Compound	Symmetry	Case	Theory	Remark	Lowest zone-centre optic mode frequency (negative when imaginary) [cm^-1]
Bi4PO4Br	C2/m	-	DFT-PBEsol	-	36.12
Mg₂CaBa₃B₃O₉F₃	R3	-	SevenNet-0 (machine-learned potential)	-	45.41
Sr₂NaSiI	P4mm	+4.5% shear, axes [100] and [001]	PET-MAD-S 1.6 (machine-learned potential)	-	42.50
PbSbS₂Br	C2/m	uniaxial [100] strain of -1%	DFT-PBEsol	-	19.20
ZrPbY₂O₆	R32	-	MACE-MPA-0 (machine-learned potential)	-	-260.1
ordered Cd₀.₅Zn₀.₅Se	R3m	-	PET-OMAD-S (machine-learned potential)	-	42.45
ZrCdO₃	Pm3̄m	using the CaZrO₃ cell parameters	MACE-MPA-0 (machine-learned potential)	-	-179.1
TaCu₃As₂I₂	Cmm2	3 GPa	DFT-PBEsol	-	50.69
Zr₂TiHfO₈	Immm	-	DFT-PBE	doubtful	45.28
Mo₂HfC₂Si	P3m1	-	MACE-MPA-0 (machine-learned potential)	-	99.12
Sb₂Sn₂O₇	Fd3̄m	-	MACE-MPA-0 (machine-learned potential)	-	-209.3
Sb₂CuSn	Fm3̄m	-	DFT-PBE	-	-32.21
rutile-type ZrO₂	P4₂/mnm	+2.4% equibiaxial strain in (001)	rigid-ion Morse (force field)	-	180.1
ordered TaAs₀.₅P₀.₅	P6̄m2	uniaxial [112̄0] strain of +1%	SevenNet-0 (machine-learned potential)	-	106.6
ZrHfSi₂O₈	I4̄m2	-	DFT-PBEsol	-	132.3
VZrN₂	R3̄m	-	PET-OMAD-S (machine-learned potential)	-	84.51
Mo2S2SeTe	P3m1	+3% biaxial strain in the (0001) plane, other dimensions held	PBE+D3(BJ)	-	29.98
GeSnPCl	R3m	-	PET-OMat-S (machine-learned potential)	doubtful: it relaxed to a cell whose proportions differ from the given one's by over 8%	48.27
SrAu2	P6/mmm	-	PET-OMAD-S (machine-learned potential)	-	57.56
Ta₂NbO₆	P3̄m1	+2.4% equibiaxial strain in (0001)	DFT-PBE	-	-124.5
ZnCdMgO₃	Imm2	-	MACE-MPA-0 (machine-learned potential)	-	78.59
TaTi₃Si₄	Pmmm	-	PET-MAD-S 1.6 (machine-learned potential)	-	40.45
TiWIn6	C2/m	-	PET-OMat-S (machine-learned potential)	-	52.16
Ga₂InP₃	C222	-	PET-OMat-S+D3(BJ) (machine-learned potential)	-	66.80
Li₆PBi	P6̄m2	-1.5% equibiaxial strain in (0001)	PET-OMAD-S (machine-learned potential)	-	-128.0
half-Heusler BiNiMg	-	1 GPa	CHGNet 0.3.0 (machine-learned potential)	-	91.42
Ru₂Nb	Fd3̄m	-	PET-OMat-S (machine-learned potential)	-	-73.66
SnHf₂GeO₈	Immm	5 GPa	MACE-MPA-0 (machine-learned potential)	-	54.70
WC-type NbN	P-6m2	+1% biaxial strain in the (0001) plane, other dimensions held	DFT-PBE	-	488.9
1T-NbSe₂	-	-2% equibiaxial strain in (0001)	PBE+D3(BJ)	-	151.3
GaTe	-	freestanding sheet, using the GaSe cell parameters	DFT-PBE	-	41.85
ordered In₀.₅Ga₀.₅Sb	P3m1	-	DFT (LDA)	-	32.95